First-principles data

Sc4Hf3Zr2C6N2HF (space group R3m); r2SCAN meta-GGA; bulk elastic modulus 152 GPa
Sc17Zr18Re (space group P312); DFT (PBEsol); bulk elastic modulus 80 GPa
Fe4BeAs2 (space group I4/mcm); r2SCAN meta-GGA; bulk elastic modulus 118 GPa
PdOsSbTe3 (space group P21); r2SCAN meta-GGA; bulk elastic modulus 101 GPa